Formula & Symmetry & System & Theory & Remark & Result \\
\hline
KICl2 & C2/c & - & r²SCAN & - & ΔE$_{f}$ -1.30 eV atom⁻¹ \\
Mg4Au5Cu & P4/mmm & Li substituting for Mg (8-fold site), 1 in 16 & rev-vdW-DF2 & - & DOS within ~0.4 eV of E$_{F}$ 0.265 states/eV per atom \\
HfSnS4 & C2/m & neutral S interstitial, 36-atom cell & r2SCAN+D3(BJ)-ATM & - & calculated largest spacing between adjacent energy levels near the Fermi level 0.942 eV; calculated energy of the lowest unoccupied state relative to the highest occupied state 0.942 eV \\
tetragonal Ti$_{4}$CoBi$_{2}$ & I4/mcm & (101)-oriented surface, film thickness 6.5 Å & HSE & doubtful: it includes the strain energy of another functional's geometry & surface energy 1.58 J m-2 \\